Simulation summary

Q: What does SevenNet-l3i5 (machine-learned potential) give for an isolated sheet of Al₃GaTe₂SeS?
A: The E_mix (reference: Ga₄Te₂SeS and Al₄Te₂SeS sheets of the same type) is -13.29 meV atom⁻¹.

Q: What does HSE06+D3(BJ) give for an isolated sheet of Al₃Ga₅Te₄Se₂S₂ (remark: doubtful: it includes the strain energy of another functional's geometry)?
A: The E_mix (reference: Ga₄Te₂SeS and Al₄Te₂SeS sheets of the same type) is -8.641 meV atom⁻¹.